Task: estimate the r²SCAN result for an H atom (of a hydroxyl; nearest O at 0.963 and 2.87 Å; its O has Zn at 1.96 Å (which has 4 O), In at 2.22 Å (5 O)) at interstitial H (charge -1; as a hydroxyl; nearest metals Zn at 2.4 Å, In at 2.7 Å, Ga at 3.0 Å, Zn at 3.4 Å and Zn at 4.0 Å) in a-InGaZnO4 at a low density of 4.75 g/cm³ (remark: such values missed their lab check, which had only other elements; a learned potential made the glass; metals trap two of the electrons, and in HSE06 such forms are almost never as stable as charge +1; includes a lasting rearrangement of the glass).
Answer: quadrupole coupling C_Q of ²H 0.317 MHz and field-gradient asymmetry η 0.02